Formula; Space group; Case; Method; Remark; Result
the reaction BH2OCH(CH2N(CH3)2)(CH3)* → BHOCH(CH2N(CH3)2)(CH3)* + H* on Cu(111); -; -; rev-vdW-DF2; this method missed its lab check; "ETS − EIS, with the adsorbed reactant as initial state 0.30 eV; Ea,app (from the gas-phase reactant) -0.28 eV"
gas-phase reaction GeH3(NHMe) → GeH3 + NHMe; -; -; r2SCAN-D4//PBE0-D3(BJ); not checked against measurements; bond strength as the dissociation enthalpy at T = 298 K 293.3 kJ/mol
tetragonal (P42/nmc) ZrO2 with Nb on 12.5% of the cation sites and N on 6.25% of the anion sites; -; stress-free, one quasi-random Zr28Nb4O60N4 cell; r2SCAN+rVV10; -; "crystallographic density 6.081 g/cm^3; effective polar-mode frequency 227 cm-1"
precursor complex in the gas-phase ligand metathesis of MoOF4 with AlCl3 giving MoOClF3 and AlCl2F; -; 2S+1 = 1; ωB97X-D3(BJ); -; "S_rel (298 K, 1 bar, separated reactants as zero) -152.5 J/(mol K); Hirshfeld charge of the first reactant fragment 0.28 e"
the gas-phase reaction BMe2(NHiPr) → BMe2(NH2) + propene; -; -; transition-state theory on ωB97M(2)//PBE0-D3(BJ); not checked against measurements; "base-10 logarithm of the high-pressure limiting rate constant (in s⁻¹) at 200 °C -25.5; base-10 logarithm of the high-pressure limiting rate constant (in s⁻¹) at 300 °C -18.6; base-10 logarithm of the high-pressure limiting rate constant (in s⁻¹) at 400 °C -13.7"
NH3 adspecies on the Si-terminated (011) surface of PtSi (cell axes b < a < c); -; -; r2SCAN+rVV10//rev-vdW-DF2; the same calculation in rev-vdW-DF2 missed its lab check on binding energies; "harmonic Gibbs free energy of adsorption at 10 Pa and 200 °C -0.24 eV; harmonic Gibbs free energy of adsorption at 10 Pa and 300 °C -0.01 eV; harmonic Gibbs free energy of adsorption at 10 Pa and 400 °C 0.21 eV"
low-density a-InGaZnO4 model with ρ = 5.24 g·cm⁻³; -; "Zn atom (bonded to 4 O; 3.01 Å from the defect) at interstitial H (charge -1; as H on metal; nearest metals In at 1.8 Å, In at 1.9 Å, Zn at 2.8 Å, Zn at 3.0 Å and Zn at 3.3 Å)"; r²SCAN; "not checked against measurements; a learned potential made the glass; usually not the lowest form at this charge; includes a lasting rearrangement of the glass; without the cell's charged background, about 0.2 eV higher per unit of positive charge; with the core hole its sign may differ"; "Zn 1s XPS binding energy shift (initial-state approximation) referenced to the mean of all Zn sites in the defect-free film 0.30 eV; initial-state Zn 1s core-level shift (CLS) from the same atom's binding energy in the pristine structure -0.05 eV"
PCl3 adsorbed on bare anatase TiO2(101); -; coverage 0.86 per nm², intact; r2SCAN+rVV10; at best metastable, as a reacted form is lower in r2SCAN+rVV10; "E_def(surface) 0.04 eV; energy cost of distorting the adsorbate from its free geometry to its adsorbed geometry 0.02 eV; interaction energy of adsorbate and substrate frozen in their adsorbed geometries -0.79 eV; dispersion component of the adsorption energy from the nonlocal correlation functional -0.35 eV; ΔE_ZPE on adsorption 0.02 eV; highest harmonic wavenumber of the adsorbate 507 cm-1"
clean m-ZrO2(-111); -; "O atom (in C5HF6O2; bonded to C, and to Zr of the surface; one of 2 alike) of reacted hexafluoroacetylacetone (enol) (split into C5HF6O2 (on Zr) and H (on O)), surface concentration Γ = 0.75 nm⁻²"; r2SCAN ΔSCF on r2SCAN+rVV10 geometries; "not checked against measurements; other products may be lower"; "core-level O 1s binding-energy shift (relative to O bonded to C in gaseous Hhfac) -1.46 eV; initial-state part of the O 1s shift (relative to O bonded to C in gaseous Hhfac) -0.02 eV; final-state (screening) part of the O 1s shift (relative to O bonded to C in gaseous Hhfac) -1.44 eV"
Ge(OMe)4 adsorbed on α-cristobalite SiO2(101) with 4.9 single silanols per nm²; -; associative (non-dissociative) adsorption at 0.61 nm⁻²; r2SCAN+rVV10; -; "net Bader charge of the adsorbate 0.07 e; vacuum level shift upon adsorption -0.79 eV"
a-Al2O3 (7.2 OH/nm²) after the reaction O-H* + Ru(tmm)(CO)3 → O-Ru(CO)3(tmm·H)*; -; H2 adsorbed, A = 1.11 nm² per cell; rev-vdW-DF2//r2SCAN+rVV10; "not checked against measurements; one patch of a glass that a learned potential made; the precursor's own reaction is doubtful; the slab has a lower form"; adsorption energy for molecular (undissociated) adsorption, negative if favorable -0.12 eV
gas-phase DI channel e⁻ + SiHFBrI → 2e⁻ + SiHBrI⁺ + F; -; -; ωB97M-V//ωB97X-D3(BJ); not checked against measurements; Eth (thermochemical, 0 K) 13.87 eV
interstitial Sn in organosilicate glass (SiCOH) with CH2 making up a quarter of the inter-silicon bridges; -; charge state +2, ground-state site in each structural model, averaged over models; r²SCAN; "this method missed its lab check; the glass is a bond-switching model"; shortest Sn–X distance (X = any atom) 2.40 angstrom
aqueous oxidation of the Si-Si bond of SiH(OH)-SiH2 in the ring SiH(OH)(SiH2)3 (a cluster model of amorphous silicon) by peracetic acid; -; 3 extra explicit H2O, [etchant] = 1 M, multistep oxidation pathway; PBE0-D3(BJ)/SMD//B3LYP-D4; "this method missed its lab check; the change with temperature is unreliable"; log10 of the Eyring rate constant per bond (s⁻¹) at 80 °C and 1 M etchant 1.6
clean W(100); -; recoil ejection of W from the surface, kick along the outward normal to the W atom, which has 9 W-W bonds to the surface and is outermost, 0.80 nm² cell at 0 K; r²SCAN; -; "mean length of its W-W bonds to the surface (before the kick) 2.90 Å; Bader effective charge of the struck tungsten atom before momentum transfer -0.13 e; average net atomic charge (Bader) per W atom bonded to it before the recoil is applied -0.02 e"
[Ru(C4H4O5)(H2O)4]⁺(aq); -; "octahedral, doublet, ligand bound by 1 alcohol O and 1 carboxyl O, protonated at carboxyl O; ligand, in any protonation state: L-malate"; ωB97M-V/SMD//B3LYP-D4 with no outer waters; -; "Wiberg bond order from Ru to the ligand's alcohol O 0.78; Wiberg bond order between ruthenium and the coordinated carboxyl oxygen 0.43; lowest Ru–O(H2O) WBI 0.27; largest Ru–water Wiberg bond order 0.37"
the aqueous cleavage of the Si-N bond of Si(NHSiH3)(OSiH3)(OH)-NHSiH3 (a cluster model of silicon oxynitride) by HF2⁻; -; 3 further explicit waters, etchant at 1 mol/L, an alternative to the lowest path found, associative path; LC-ωPBE-D3(BJ)/SMD//B3LYP-D4; "this method missed its lab check; ωB97M-V's Si-N barriers are far below those from measured etch rates"; Gibbs free energy of activation ΔG‡ at 25 °C for the greatest climb from the reactants or any previously reached minimum 51.0 kJ/mol
HfO2 (amorphous, 6.7 surface OH per nm²); -; "surface Hf atom (bonded to 6 O, and to O of the adsorbate; 3.2 Å below the adsorbate-free surface's top heavy atom; one of 3 alike) beside intact adsorbed Hf(OMe)4, surface concentration Γ = 0.84 nm⁻²"; r2SCAN ΔSCF on r2SCAN+rVV10 geometries; "its lab check passed, but had no case like this; one small patch, and a learned potential made the glass; less sure for a transition metal in a compound"; "hafnium 4f7/2 core-electron binding energy shift (ΔCEBE) from the same level in the substrate 0.22 eV; Hf 4f7/2 XPS shift due to initial-state effects, measured from the substrate's own peak 0.17 eV; final-state term of ΔEB(Hf 4f7/2) relative to the substrate peak 0.05 eV"
unpassivated, adsorbate-free Si(001) surface, 2×1; -; "reaction AsH3(g) → AsH2* + H* (dissociative adsorption; AsH2 goes to the Si atom and H to the P atom) at the two atoms of one dimer (bare Si and bare P), A = 2.36 nm² per surface cell"; HSE06-D3(BJ)//r2SCAN+rVV10; "r2SCAN+rVV10 missed its lab check on barriers; its electronic state is in doubt"; "transition state energy with respect to the isolated reactants -0.06 eV; activation energy of the reverse reaction 1.68 eV"
reaction TaCp(CO)* → Ta(CO)* + (Cp)* on N-terminated ε-TaN(10-11); -; -; r2SCAN+rVV10//rev-vdW-DF2; "the same calculation in rev-vdW-DF2 missed its lab check; no saddle, and the path may rise further"; energy barrier of the proposed pathway from the adsorbed reactant 1.59 eV
a-Al2O3 on bixbyite-type In2O3(001); -; "O atom (bonded to 2 Al at 1.93 to 1.98 Å and 2 In at 2.14 to 2.17 Å; at the interface) in a stack"; PBEsol ΔSCF on HSE06 geometries; "atoms' shifts narrowly missed their lab check; one small model of the interface"; "core-level O 1s binding-energy shift (relative to the mean line inside the bixbyite In2O3) 0.63 eV; initial-state part of the O 1s shift (relative to the mean line inside the bixbyite In2O3) -0.01 eV; final-state (screening) part of the O 1s shift (relative to the mean line inside the bixbyite In2O3) 0.64 eV"
*CH3CH + *O → *CH2CH + *OH on Mo(110); -; -; RPBE//rev-vdW-DF2; -; activation barrier from reactants adsorbed at infinite separation 1.36 eV
rutile tin dioxide; -; vacancy on O's site, neutral point defects, number density 1·10²⁰ cm⁻³; r2SCAN + T-matrix and Boltzmann transport; "this method missed its lab check; a lower structure may have been missed; this charge state may not be the stable one"; "mean phonon-defect scattering rate τ⁻¹ at a frequency of 1.5 THz 13 ns⁻¹; mean phonon-defect scattering rate τ⁻¹ at a frequency of 2 THz 180 ns⁻¹; mean phonon-defect scattering rate τ⁻¹ at a frequency of 3 THz 67 ns⁻¹; mean phonon-defect scattering rate τ⁻¹ at a frequency of 4 THz 66 ns⁻¹; mean phonon-defect scattering rate τ⁻¹ at a frequency of 6 THz 47 ns⁻¹; mean phonon-defect scattering rate τ⁻¹ at a frequency of 8 THz 66 ns⁻¹"
amorphous 2:1:1 indium-gallium-zinc oxide; -; O atom (bonded to 2 In and 1 Ga at 1.80 to 2.15 Å) (the higher in coupling of 2 such), defect-free quenched configuration #3; r2SCAN with semicore states; "such values missed their lab check; a learned potential made the glass"; ¹⁷O quadrupole coupling constant (C_Q) 5.62 MHz
cobalt aluminide (CoAl); Pm-3m; free-standing 0.73 nm thick (111) film, 9-layer slab, Al-terminated on both sides; r2SCAN on rescaled PBEsol geometries; not checked against measurements; "energy ΔE above the bulk crystal at T = 0 K with Al metal as the reservoir for atoms in excess of stoichiometry 0.399 eV/atom; surface energy per nominal area at 0 K (excess atoms referenced to Al metal) 2.09 J/m²"
the gas-phase reaction Al(C2H5)2Cl → Al(C2H5)2 + Cl; -; -; optB88-vdW//PBE0-D3(BJ); not checked against measurements; 298 K enthalpy of reaction 492.3 kJ/mol
atomic H adsorbed on Ru(0001) precovered with 3.9 C2H5 per nm²; -; 1.02 nm² cell; rev-vdW-DF2; -; "net Bader charge of the adsorbate -0.26 e; adsorption-induced work function change 0.01 eV; highest harmonic vibrational frequency of the adsorbate 1114 cm-1"
gaseous WCl(NH2)5; -; -; PBE0-D3(BJ); -; "W-L bond length (L bound through Cl) 2.412 angstrom; shortest W-N bond length (center to ligand) 1.966 angstrom; longest W–N coordination distance at the W center 1.986 angstrom; IAO net atomic charge on the central tungsten atom 1.71 e; q(W) of the central atom from Bader analysis 2.83 e"
cubic indium oxide; -; carbon substitutional on oxygen, q = +4, C displaced from the lattice site on relaxation, similar to a vacancy–interstitial complex; r²SCAN; rough, as an atom is too loosely held to be harmonic; "on-site spring constant k_min of carbon in the most compliant direction 7.9 eV/Å²; intermediate principal value of the onsite force-constant tensor Φii of the carbon atom 45.9 eV/Å²; on-site spring constant k_max of carbon in the direction of greatest stiffness 55.1 eV/Å²"
wurtzite gallium nitride; P63mc; pair made of a nitrogen vacancy and interstitial hydrogen, lowest formation energy configuration for each q; HSE; not checked against measurements; "change in defect formation energy at -1.5% volumetric strain under hydrostatic deformation, charge state 0 32 meV; change in defect formation energy at +1.5% volumetric strain under hydrostatic deformation, charge state 0 -40 meV; strain-induced shift in formation energy under -2% in-plane biaxial strain on (001), charge state q = 0 79 meV; strain-induced shift in formation energy under +2% in-plane biaxial strain on (001), charge state q = 0 -162 meV; ΔE_form (-1% strain, uniaxial stress ∥ [100], q = 0, most stable orientation) -21 meV; ΔE_form (+1% strain, uniaxial stress ∥ [100], q = 0, most stable orientation) -47 meV"
V_O defect in a stack of a-Al2O3 sandwiched between TiN(001) electrodes, with added O at an areal density of 5.2 nm⁻²; -; in a-Al2O3, 9.3 Å from the outermost atomic plane of the electrode at interface 2, coordinated by 4 Al, 8.6×10¹³ cm⁻²; HSE; "one site in one model; includes a wider rearrangement of the stack; a lone defect's would differ; not checked against measurements"; "formation energy with the electron reservoir at the electrode Fermi level and O2 molecules as the atomic reservoir 3.57 eV; energy to transfer this site's O into an inner interstitial site of the electrode (negative if energetically favourable) 5.31 eV; energy change on transferring O from this site to a pre-existing N vacancy in the gate metal (negative if favorable) -0.89 eV"
amorphous Si3N4 with 4.3 NH2 and 4.3 NH per nm²; -; reaction N-H* + SiH3(NiPr2) → N-SiH2(NiPr2)* + H2 (SiH3(NiPr2) = (diisopropylamino)silane), 1.16 nm² cell, gas at 10 Pa; transition-state theory on rev-vdW-DF2//r2SCAN+rVV10; "this method missed its lab check on sticking probabilities; a lower path may exist; its edge-sharing tetrahedra may be unusually reactive; one patch of a glass that a learned potential made; the slab has a lower form; with estimated vibrations"; "log10 of the net rate per site in s⁻¹ at 150 °C, ignoring competing reactions -10.8; log10 of the net rate per site in s⁻¹ at 250 °C, ignoring competing reactions -9.3; log10 of the net rate per site in s⁻¹ at 350 °C, ignoring competing reactions -8.3; log10 of the net rate per site in s⁻¹ at 450 °C, ignoring competing reactions -7.6"